Cu$_{2}$KNbSe$_{4}$ (Ama2, #40)
functional: r2SCAN+rVV10
ΔE$_{f}$: -0.84 eV per atom

BiK$_{3}$S$_{3}$ (P2$_{1}$3, #198)
functional: r2SCAN+rVV10
ΔE$_{f}$: -1.15 eV per atom

GeS$_{2}$Tl$_{2}$ (P$\bar{3}$m1, #164)
functional: vdW-DF3-opt2
ΔE$_{f}$: -0.33 eV per atom

CsIn$_{16}$Ni$_{18}$RbSb$_{4}$ (R3m, #160)
functional: r2SCAN+rVV10
ΔE$_{f}$: -0.24 eV per atom

PbSm2ZrO7 (Imma)
functional: r2SCAN
ΔE$_{f}$: -3.03 eV per atom

Ca3Pb3Bi6Te16 (R-3m)
functional: r2SCAN
ΔE$_{f}$: -0.60 eV per atom

Ge$_{20}$Hg$_{3}$Si$_{3}$ (Pm$\bar{3}$n, #223)
functional: r2SCAN
ΔE$_{f}$: 0.05 eV per atom

Lu2Te3 (C2/m)
functional: r2SCAN+D4
ΔE$_{f}$: -1.50 eV per atom

C$_{5}$Sc$_{7}$ (C2/m, #12)
functional: r2SCAN+rVV10
ΔE$_{f}$: -0.57 eV per atom

La3Sc2Si3O9N3 (R-3c)
functional: HSE06
ΔE$_{f}$: -2.85 eV per atom

GaInO$_{5}$Zn$_{2}$ (P6$_{3}$/mmc, #194)
functional: r2SCAN
ΔE$_{f}$: -1.83 eV per atom

Al$_{6}$HfLa$_{5}$NO$_{23}$Sc$_{3}$Y (C2, #5)
functional: HSE06
ΔE$_{f}$: -3.42 eV per atom

NTi$_{3}$ (P6$_{3}$22, #182)
functional: r2SCAN
ΔE$_{f}$: -1.08 eV per atom

Nb$_{2}$S$_{6}$Ti (P$\bar{3}$m1, #164)
functional: vdW-DF-cx
ΔE$_{f}$: -1.23 eV per atom

AsLiO$_{6}$Te (P4$_{2}$nm, #102)
functional: r2SCAN+rVV10
ΔE$_{f}$: -1.42 eV per atom

Cs$_{2}$Ge$_{3}$Ir$_{2}$Pt (Cmcm, #63)
functional: r2SCAN
ΔE$_{f}$: -0.34 eV per atom

Ni6PdSi (P4/mmm)
functional: r2SCAN
ΔE$_{f}$: -0.16 eV per atom

BiIMg$_{2}$ (I$\bar{4}$2d, #122)
functional: r2SCAN+rVV10
ΔE$_{f}$: -0.50 eV per atom

Ni$_{5}$SiTe$_{2}$ (I4/mmm, #139)
functional: r2SCAN
ΔE$_{f}$: -0.34 eV per atom

Ga$_{3}$SiZr$_{6}$ (Amm2, #38)
functional: r2SCAN
ΔE$_{f}$: -0.70 eV per atom

N$_{36}$Na$_{11}$Zr$_{24}$ (Pmmm, #47)
functional: r2SCAN
ΔE$_{f}$: -1.55 eV per atom

Na$_{2}$O$_{8}$Sr$_{7}$ (R$\bar{3}$m, #166)
functional: r2SCAN+rVV10
ΔE$_{f}$: -2.66 eV per atom

MoP$_{8}$Ta$_{6}$Ti (Cmm2, #35)
functional: PBEsol
ΔE$_{f}$: -1.03 eV per atom

ZnGeMoO6 (Pbcn)
functional: HSE06
ΔE$_{f}$: -1.73 eV per atom

Cr$_{3}$Mg$_{2}$N$_{5}$ (Cmc2$_{1}$, #36)
functional: r2SCAN
ΔE$_{f}$: -0.76 eV per atom

HfInO$_{12}$Rb$_{4}$SbZr$_{2}$ (P3m1, #156)
functional: r2SCAN
ΔE$_{f}$: -2.60 eV per atom

CsCuS$_{2}$SeTi (P2$_{1}$, #4)
functional: r2SCAN+rVV10
ΔE$_{f}$: -1.27 eV per atom

CoN$_{4}$V$_{3}$ (P6$_{3}$/mmc, #194)
functional: r2SCAN
ΔE$_{f}$: -0.98 eV per atom

MgHfZr4N6 (C2/m)
functional: r2SCAN
ΔE$_{f}$: -1.84 eV per atom

F$_{4}$MgRa (Cmcm, #63)
functional: r2SCAN+rVV10
ΔE$_{f}$: -4.02 eV per atom

CoGa$_{5}$Ti (P4/mmm, #123)
functional: BEEF-vdW
ΔE$_{f}$: -0.28 eV per atom

NaSnP (P3m1)
functional: r2SCAN+rVV10
ΔE$_{f}$: -0.39 eV per atom